Task: estimate the RPBE on rescaled rev-vdW-DF2 geometries result for a layer of atomic N on the Ru(10-10) surface (10.1 N atoms/nm²) (remark: the same calculation in rev-vdW-DF2 missed its lab check on pure metals; metastable, as a structure with two adatoms bonded lies lower).
Answer: mean adsorption energy per N atom (N taken from gaseous NH3 minus 3/2 H2, negative if exothermic) 0.83 eV